[optPBE-vdW] BaCaCu2Si2 in P-3m1: DOS within ~0.4 eV of EF = 0.601 states/eV per atom